Simulation summary

Sr8Ca7PdO16 (strontium calcium palladium oxide) (P-1, triclinic) by r²SCAN0 → calculated bandgap 4.27 eV
BiScO4 (P-1) by HSE06 → calculated bandgap 2.13 eV
PbAl2O4 (lead aluminate) (Cm, monoclinic) by DD-RSH-CAM with spin-orbit coupling → calculated bandgap 5.35 eV
TlAc3O6 (thallium actinium oxide) (R-3, rhombohedral) by HSE06 → calculated bandgap 3.16 eV
Rb3Rh2I9 (rubidium rhodium iodide) (R-3c, rhombohedral) by HSE06 → calculated bandgap 1.92 eV
Sc2Sn3Br12 (scandium tin bromide) (P21/m, monoclinic) by HSE06 → calculated bandgap 3.36 eV
ordered AcGa0.5Al0.5O3 (Fm-3m, cubic) by r2SCAN → calculated bandgap 4.69 eV
CdBeS2 (I-42d) by HSE06 → calculated bandgap 3.55 eV
Lu2Te3 (Fddd) by HSE06 → calculated bandgap 1.16 eV
ScCu4Au intermetallic (F-43m, cubic) by r2SCAN → calculated bandgap 0.00 eV
ordered SrMg2Sb0.5As1.5 (P-3m1, trigonal) by HSE06 → calculated bandgap 1.63 eV
Y2Sc3O7 (C2/m) by r2SCAN → calculated bandgap 0.00 eV
Si5O(AsO4)6 (R-3, rhombohedral) by DD-r²SCANH with spin-orbit coupling → calculated bandgap 8.26 eV
Sr3MoO6 (P1) by HSE06 → calculated bandgap 3.66 eV
Ir2Cu2Au2Be2Al (I4/mmm) by r2SCAN → calculated bandgap 0.00 eV
LaAlF6 (lanthanum aluminum fluoride) (R-3m, rhombohedral) by HSEsol → calculated bandgap 8.86 eV